Simulation summary

B4PAs2Sb (space group R3m) (under biaxial strain of +0.5% in the (11-20) plane) was studied in MS2, where its theoretical smallest direct gap equals 2.115 eV. TiMoNbIr (space group F-43m) (in the unit cell of TiTaNbIr) was studied in PBEsol, where its density of states within about 0.2 eV of the Fermi level equals 0.669 states/eV per atom, its mean Fermi velocity equals 2.909 10⁵ m/s, its Drude plasma energy (mean over directions) equals 3.428 eV and its resistivity times mean free path, ρλ (mean over directions) equals 15.18 10⁻¹⁶ Ω m². Cd2Pb2SnS5 (space group R3m) was studied in PBEsol, where its lowest optical phonon at the zone centre (negative if imaginary) equals 37.12 cm⁻¹. Ti2ZrS4Se2 (space group P3m1) (-0.5% biaxial strain in the (0001) plane) was studied in LDA, where its volume equals 19.2 Å³ per atom. Within DD-PBE0, CsMgAuSe2 (space group Cmme) is found to have a theoretical smallest direct gap of 3.552 eV. Within r²SCAN, Cd2Sn2BiAs3 (space group C2) is found to have a lowest optical phonon at the zone centre (negative if imaginary) of 35.33 cm⁻¹. Within HSE06, YAgS2 (space group P2/m) is found to have a theoretical smallest direct gap of 3.100 eV. Within PBEsol, PbGe3Sn2S2Se4 (space group Amm2) is found to have a highest zone-centre vibration of the computed cell of 248.0 cm⁻¹ and a hole mass (harmonic mean over directions) of 0.114 m_e. Pb2Si3C4Ge (space group I-4m2) was studied in PBEsol, where its theoretical band gap equals 0.00 eV. Hf5Pt3 (space group P-4m2) (+2% uniaxial strain along [001]) was studied in r²SCAN, where its mean transverse strain equals -0.520 %. Within PBEsol, BaIn2PbCl6 (space group R3) (remark: doubtful) is found to have a lattice constant c of 19.02 Å. KNa2As (space group R3m) was studied in HSE06, where its theoretical smallest direct gap equals 0.485 eV.